Within PET-MAD-S 1.6 (machine-learned potential), PdAg₃ (11-20) in P-6m2 (4.2 Å slab) is found to have a specific surface energy of 1.26 J/m^2.
Within MACE-MPA-0 (machine-learned potential), hexagonal NbSi₂ (0001) (4.4 Å slab) (remark: doubtful) is found to have a specific surface energy of 1.83 J/m^2.
ordered MgS₀.₅Se₀.₅ (11-20) in R-3m (9.4 Å slab) was studied in RPBE, where its specific surface energy equals 0.77 J/m^2.
PtPdSi₂ (010) in Pmc2₁ (12.2 Å slab) was studied in PBEsol (remark: doubtful: it includes the strain energy of another functional's geometry), where its specific surface energy equals 2.35 J/m^2.
AuInSn (0001) in R-3m (7.6 Å slab) was studied in PBEsol, where its specific surface energy equals 0.52 J/m^2.
Within PBEsol, the (11-20) surface of TlBi2 in P6/mmm (14.4 Å film) (remark: doubtful: it includes the strain energy of another functional's geometry) is found to have a specific surface energy of 0.32 J/m^2.
Within RPBE, SiC₂ (11-20) in P-3m1 (8.7 Å slab) (remark: doubtful: it includes the strain energy of another functional's geometry) is found to have a specific surface energy of 1.46 J/m^2.
Within optB88-vdW, anatase-type ZrO₂ (001) (5.3 Å slab) is found to have a specific surface energy of 1.35 J/m^2. In experiments on ZrO2 (amorphous), the mean surface energy is 0.7 J/m² (surface enthalpy, derived from calorimetric data).
Within r2SCAN, the (111) surface of Mg2Pb in Fm-3m (4.0 Å film) (remark: doubtful: it includes the strain energy of another functional's geometry) is found to have a specific surface energy of 0.53 J/m^2.
The (11-20) surface of AlBN2 in P3m1 (8.6 Å film) was studied in PBE (remark: doubtful: it includes the strain energy of another functional's geometry), where its specific surface energy equals 0.93 J/m^2.
Within PBE, WGeSi (100) in I4mm (4.9 Å slab) (remark: doubtful: it includes the strain energy of another functional's geometry) is found to have a specific surface energy of 2.11 J/m^2.
Within r2SCAN, MoAs₂ (100) in C2/m (15.8 Å slab) is found to have a specific surface energy of 1.18 J/m^2.